First-principles data

Compound; Symmetry; System; Functional; Mean transverse strain [%]
ZrMoN2; No. 164; -1% uniaxial strain along [0001]; DFT-PBEsol; 0.293